Simulation summary

At the PBE+D3(BJ) level, a neutral magnesium-on-silicon antisite in MgAl2SiO6 in P-3m1, #164 (40-atom cell, from the pure elements) shows a formation enthalpy of 2.29 eV.
At the AM05 level, the Fe-Co-Ni compound FeCoNi2 in Cm, #8 shows a magnetic moment per atom of 1.31 μ_B/atom.
At the DFT (r2SCAN) level, the (010) facet of ordered Cd0.75Zn0.25Te in Cm, #8 (4.5 Å film) (remark: doubtful: it includes the strain energy of another functional's geometry) shows a surface energy per unit area of 0.21 J/m2.
At the r2SCAN+D3(BJ)-ATM level, aluminum substituting for hafnium in Mg2GeHfO6 in R3, #146 (1 in 4) (remark: doubtful: it includes the strain energy of another functional's geometry) shows an energy of substitution of 4.20 eV.